Computed values

r2SCAN+rVV10 gives cubic RbCl(100) grown on monoclinic ZrO₂(11-1) a work of separation of 0.410 J/m2, a shortest interatomic distance across the interface of 2.70 Å and a dipole-induced potential shift at the interface of -1.04 eV. r2SCAN+rVV10 predicts that face-centered cubic Pt(100) grown on orthorhombic Ag₃Sn(100), lattice match 3 has a work of separation of 3.48 J/m2, a shortest interatomic distance across the interface of 2.57 Å and a Φ(Pt) − Φ(Ag₃Sn) of 1.19 eV. r2SCAN+rVV10 gives rhombohedral AlF₃(11-20) grown on β-TeO₃(11-20), lattice match 2 a work of separation of 2.23 J/m2, a shortest interatomic distance across the interface of 1.82 Å and a dipole-induced potential shift at the interface of 1.07 eV. r2SCAN+rVV10 gives the interface between W(110) and TiN(001) a work of separation of 3.24 J/m2, a work of adhesion (capped at twice the metal surface energy) of 3.24 J/m2, a contact angle of 99.9 deg and an interfacial distance of 2.12 Å. r2SCAN+rVV10 gives tetragonal V₃B₂(100) grown on cubic BaSnO₃(100) (remark: this method failed a lab check: work of separation) a work of separation of 3.45 J/m2. r2SCAN+rVV10 gives cubic NaCl(100) grown on tetragonal PrOCl(001) a work of separation of 0.484 J/m2, a shortest interatomic distance across the interface of 2.64 Å and a dipole-induced potential shift at the interface of -1.08 eV. r2SCAN+rVV10 predicts that hexagonal AlN(11-20) grown on cubic AlP(110) has a work of separation of 1.43 J/m2, a shortest interatomic distance across the interface of 1.85 Å and a dipole-induced potential shift at the interface of -1.02 eV. r2SCAN+rVV10 predicts that Fm-3m SrF2(111) on Fm-3m Na2Te(110), fit 2 has a work of separation of 0.369 J/m2, a shortest interatomic distance across the interface of 2.24 Å and a dipole-induced potential shift at the interface of -0.724 eV. r2SCAN+rVV10 gives the interface between Nb(110) and TiO2-ended BaTiO₃(001) (remark: this method failed a lab check: a work of adhesion's change between two substrates) a work of separation of 3.13 J/m2, a work of adhesion (capped at twice the metal surface energy) of 3.13 J/m2 and a contact angle of 74.8 deg. r2SCAN+rVV10 gives cubic InAs(110) grown on rhombohedral RbTmO₂(10-14) a work of separation of 0.503 J/m2, a shortest interatomic distance across the interface of 2.12 Å and a dipole-induced potential shift at the interface of 2.04 eV. r2SCAN+rVV10 gives cubic BaF₂(110) grown on t-ZrO₂(100), lattice match 2 a work of separation of 0.980 J/m2, a shortest interatomic distance across the interface of 2.07 Å and a dipole-induced potential shift at the interface of -1.07 eV. r2SCAN+rVV10 gives P63/mmc Ru(0001) on Fm-3m NaI(100) (remark: this method failed a lab check: work of separation) a work of separation of 0.653 J/m2. r2SCAN+rVV10 predicts that the interface between V(110) and MgF₂(110) (remark: this method failed a lab check: a work of adhesion's change between two substrates) has a work of separation of 0.910 J/m2, a work of adhesion (capped at twice the metal surface energy) of 0.911 J/m2 and a contact angle of 134 deg. r2SCAN+rVV10 predicts that orthorhombic Nb₂B₃(010) grown on tetragonal Ba₂SnO₄(001) (remark: this method failed a lab check: work of separation) has a work of separation of 1.22 J/m2. r2SCAN+rVV10 predicts that Fm-3m NaF(100) on Pnnm FeSe2(010) has a work of separation of 0.219 J/m2, a shortest interatomic distance across the interface of 3.04 Å and a dipole-induced potential shift at the interface of -0.261 eV. r2SCAN+rVV10 gives Fm-3m CaF2(110) on Amm2 BaTiO3(010) a work of separation of 1.02 J/m2, a shortest interatomic distance across the interface of 2.23 Å and a dipole-induced potential shift at the interface of -0.998 eV. r2SCAN+rVV10 predicts that Pnma BaCl2(100) on Pnma Rb2ZnCl4(001) has a work of separation of 0.337 J/m2, a shortest interatomic distance across the interface of 3.06 Å and a dipole-induced potential shift at the interface of 1.38 eV. r2SCAN+rVV10 gives cubic YZn(100) grown on cubic ZnS(100) (remark: this method failed a lab check: work of separation) a work of separation of 2.72 J/m2. r2SCAN+rVV10 gives P63/m Ba4Ta2O9(0001) on P-3m1 Ba5Ta4O15(0001) a work of separation of 1.16 J/m2, a shortest interatomic distance across the interface of 2.53 Å and a dipole-induced potential shift at the interface of -1.78 eV. r2SCAN+rVV10 gives Fm-3m BaF2(110) on R3m GeTe(11-20) a work of separation of 0.275 J/m2, a shortest interatomic distance across the interface of 2.89 Å and a dipole-induced potential shift at the interface of -0.874 eV. r2SCAN+rVV10 gives hexagonal Ru(10-10) grown on orthorhombic Ti₉Se₂(010) a work of separation of 3.89 J/m2, a shortest interatomic distance across the interface of 2.27 Å and a Φ(Ru) − Φ(Ti₉Se₂) of 0.815 eV. r2SCAN+rVV10 gives bilayer ZrS3 (remark: this method failed a lab check: work of separation) a work of separation of 0.321 J/m2. r2SCAN+rVV10 gives rhombohedral Bi₄Se₃(0001) grown on rhombohedral InF₃(01-12) (remark: this method failed a lab check: work of separation) a work of separation of 0.294 J/m2. r2SCAN+rVV10 predicts that cubic AlP(110) grown on cubic BP(110) has a work of separation of 1.83 J/m2, a shortest interatomic distance across the interface of 1.96 Å and a dipole-induced potential shift at the interface of -0.872 eV. r2SCAN+rVV10 gives hexagonal CdSe(10-10) grown on monoclinic ScTaO₄(11-1) a work of separation of 0.513 J/m2, a shortest interatomic distance across the interface of 2.32 Å and a dipole-induced potential shift at the interface of 0.363 eV. r2SCAN+rVV10 predicts that cubic NaCl(100) grown on tetragonal PrOI(001) has a work of separation of 0.243 J/m2, a shortest interatomic distance across the interface of 3.21 Å and a dipole-induced potential shift at the interface of 0.0568 eV. r2SCAN+rVV10 predicts that cubic NaCl(100) grown on palmierite-type Ba₃P₂O₈(0001) has a work of separation of 0.275 J/m2, a shortest interatomic distance across the interface of 2.57 Å and a dipole-induced potential shift at the interface of 1.16 eV. r2SCAN+rVV10 gives rhombohedral Ni₃Se₂(10-11) grown on hexagonal MgB₂(10-11) a work of separation of 1.79 J/m2, a shortest interatomic distance across the interface of 2.02 Å and a Φ(Ni₃Se₂) − Φ(MgB₂) of 1.01 eV. r2SCAN+rVV10 predicts that cubic HfRu(100) grown on cubic BaSnO₃(100), lattice match 2 (remark: this method failed a lab check: work of separation) has a work of separation of 4.15 J/m2. r2SCAN+rVV10 predicts that cubic LiCl(100) grown on orthorhombic Sr₂Sn(001) has a work of separation of 0.400 J/m2, a shortest interatomic distance across the interface of 2.73 Å and a dipole-induced potential shift at the interface of -0.229 eV. r2SCAN+rVV10 predicts that face-centered cubic Pt(100) grown on tetragonal CoSn₂(110) has a work of separation of 3.50 J/m2, a shortest interatomic distance across the interface of 2.60 Å and a Φ(Pt) − Φ(CoSn₂) of 1.39 eV. r2SCAN+rVV10 predicts that hexagonal Ti(10-10) grown on orthorhombic HfTe₅(010), lattice match 2 has a work of separation of 2.44 J/m2, a shortest interatomic distance across the interface of 2.63 Å and a Φ(Ti) − Φ(HfTe₅) of -0.523 eV.